| Formula | Space group | Method | Remark | net magnetic moment μ [μB per atom] |
|---|---|---|---|---|
| Fe5In2Si | Fmmm | r²SCAN | not the ground state | 0.93 |